DFT results

## adsorbate-free Co(0001) surface, ordered monolayer of the thiol C11H25NS (R-SH → RS* + ½ H2, R = 11-aminoundecyl), surface density 5.44 molecules per nm², 2 in each cell
BEEF-vdW on rev-vdW-DF2 geometries results
remark: not checked against measurements
energy change per molecule on reaction of the gas with the uncoated surface (negative if energy is released): -1.92 eV
WF of the uncoated surface: 5.14 eV

## bare wurtzite ZnO(10-10), ordered monolayer of the carboxylic acid C11H5F17O2 (R-COOH → RCOO* + H*, R = 1H,1H,2H,2H-perfluorodecyl, H* on a surface anion), 2.98 molecules per nm², 1 per cell
r2SCAN+rVV10 on rev-vdW-DF2 geometries results
remark: not checked against measurements
energy change per molecule on reaction of the gas with the uncoated surface (negative if energy is released): -3.39 eV